At the PBEsol on r2SCAN+rVV10 geometries level, a free-standing (110) film of 10 cation layers cut from zinc blende (F-43m) AlN (indexed with a = 4.4 Å, b = 4.4 Å, c = 4.4 Å, (2×2) slab, each surface with 5 adsorbed H2O per 54 Å²) (remark: not checked against measurements) shows an energy relative to the bulk wurtzite (P63mc) phase and free H2O at 0 K of -200.7 meV per cation and an energy of the crystal that it was cut from relative to the bulk wurtzite (P63mc) phase of 44.7 meV per cation.